Calculated properties

| compound | space group | system | theory | remark | result | observed |
|---|---|---|---|---|---|---|
| AlN | R3m | - | HSE06 | - | theoretical E$_g$ 5.12 eV | AlN (hexagonal, P63mc): band gap = 6.28 eV (0 K) |
| RbRhS2 | R3m | - | PET-MAD-S 1.6+D3(BJ) (machine-learned potential) | - | elastic stiffness constant C$_{44}$ 35.70 GPa; isotropic Poisson ratio (VRH) 0.275; longitudinal sound velocity v$_l$ (polycrystalline) 4.916 km/s; transverse acoustic velocity v$_T$ in polycrystalline form 2.741 km/s; Debye characteristic temperature from elastic data 330.3 K | - |
| GaAl$_5$P$_5$As | Cm | - | PBEsol | - | lowest ω$_{opt}$(Γ) (< 0 if imaginary) 79.49 cm-1; relative permittivity ε$_r$ (electronic contribution, averaged over directions) 8.897; mean long-wavelength refractive index 2.983 | - |
| NaTlS | P3m1 | - | PBEsol on HSE06 bands+SOC | - | one-third of the trace of the electron mobility tensor at 300 K 48.44 cm²/(V s); in-plane (basal) electron mobility at 300 K 47.76 cm²/(V s); electron mobility along the c axis at 300 K 49.80 cm²/(V s); μ$_h$ (300 K, directional average) 10.01 cm²/(V s); μ$_h$ in the basal plane at 300 K 4.225 cm²/(V s); 300 K hole mobility along the crystallographic c axis 21.57 cm²/(V s) | - |
| SrMg$_3$Cd$_2$ | P6/mmm | - | r2SCAN | - | basal-plane resistivity due to electron-phonon scattering at 300 K 17.21 μΩ·cm; c-axis ρ$_e$-ph at 300 K 14.21 μΩ·cm; electron-phonon coupling parameter 0.372; electron mean free path λ (300 K) 9.942 nm | - |
| ordered Ga$_{0.2}$Al$_{0.8}$N | I$\bar{4}$ | at 5 GPa | r2SCAN | - | unit cell dimension a 6.894 Å; c lattice constant 4.362 Å; theoretical density 3.968 g/cm3; mean nearest-neighbour (NN) spacing 1.881 Å; shortest N nearest-neighbour distance 1.873 Å; largest N–ligand distance in the first coordination shell 1.942 Å | - |
| ordered Rb$_{0.5}$K$_{0.5}$ZnP | P$\bar{3}$m1 | - | PBEsol | without LO-TO splitting | highest phonon wavenumber at q = 0 (without LO–TO splitting) 322 cm-1 | - |
| CaMgTl$_2$Br$_3$Cl$_3$ | P1 | - | MACE-MPA-0 (machine-learned potential) | - | Hill-averaged shear modulus G$_H$ 10.24 GPa; VRH Young's modulus 26.77 GPa; highest Γ-point phonon frequency of the simulation cell 264.3 cm-1; enthalpy of mixing ΔH$_{mix}$ from the R$\bar{3}$ end members CaMgTl$_2$Cl$_6$ and CaMgTl$_2$Br$_6$ -3.302 meV atom⁻¹; isotropic Poisson ratio (VRH) 0.307; longitudinal sound velocity v$_l$ (polycrystalline) 2.867 km/s | - |
| ordered CdS$_{0.5}$Te$_{0.5}$ | Pmn2$_1$ | - | r2SCAN+rVV10 | - | theoretical E$_g$ 0.81 eV | - |
| CsSrBiBr$_6$ | P312 | (11$\bar{2}$0) in-plane biaxial strain of +1.6% | PBEsol | - | E(ε) − E(0) 0.609 meV atom⁻¹; direction-averaged in-plane stress σ$_{ip}$ (positive for tension) 0.138 GPa | - |
| Mg$_3$TaPd$_4$ | P4/mmm | - | PBEsol | - | mean atomic volume 15.5 Å3/atom | - |
| KLuO$_2$ | P6$_3$/mmc | - | HSE06 | - | theoretical lowest direct bandgap 5.414 eV | - |